- Cr3Mn3Co2O16 [Cm]: r²SCAN+U g(EF) 0.28 per eV per atom